Computed values

Calculations on monoclinic TaRbOCl4 in C2, No. 5 with r2SCAN+rVV10 yield a Ta–O nearest-neighbor distance of 1.82 Å, a Ta–Cl nearest-neighbor distance of 2.38 Å and a Rb–Cl nearest-neighbor distance of 3.25 Å.

With r2SCAN+rVV10, we obtain for the (110) surface of monoclinic IrBa6O2 in C2/c, No. 15 (terminated by Ba over Ba and, on the other side, terminated by Ba over Ir) an avg. surface energy γs of 0.32 J m⁻² and a tensile surface stress averaged over both faces and all in-plane directions of 0.3 N/m.

With r2SCAN+rVV10 with HSE06 band edges, we obtain for substitutional F on the Se site in rhombohedral CdHgSeS in R3m, No. 160 (in the growth that favours it most) an E_form at the VBM (q = +1) of 0.41 eV, an E_form at the VBM (q = 0) of 1.09 eV and an E_form at the VBM (q = -1) of 2.31 eV.

With r2SCAN with HSE06 band edges, we obtain for U vacancy in Ba2CaUO6 in C2/m (remark: further charges may be stable) a (0/−2) thermodynamic transition level above the valence band edge of 2.04 eV, a (0/−2) thermodynamic transition level below the conduction band edge of 2.08 eV, a (−2/−4) thermodynamic transition level above the valence band edge of 2.65 eV, a (−2/−4) thermodynamic transition level below the conduction band edge of 1.46 eV, a (−4/−6) thermodynamic transition level above the valence band edge of 2.92 eV and a (−4/−6) thermodynamic transition level below the conduction band edge of 1.19 eV.

With DFT (r2SCAN), we obtain for the (11-1) surface of SrY2RhO6 in P21/c (ending in O over Y2O and O, from the bulk band edges) an ionization energy of 3.23 eV.

With r2SCAN+rVV10, we obtain for the (101) surface of triclinic Te3SeO8 in P-1, No. 2 (terminated by Te over O) an E_surf of 0.64 J m⁻².

With r2SCAN with HSE06 band edges, we obtain for substitutional Sb on the Ge site in orthorhombic SnAg2GeS4 in Pmn2_1, No. 31 (in the growth that favours it most) an E_form at the VBM (q = +1) of 0.04 eV, an E_form at the VBM (q = 0) of 1.33 eV and an E_form at the VBM (q = -1) of 2.42 eV.

With r2SCAN+U, we obtain for a pair of La_Mn and Mn_La antisite defects in rhombohedral Mn2La3Sb3O14 in R-3m, No. 166 (charge: 0) an antisite pair formation energy (nearby sites) of 0.60 eV.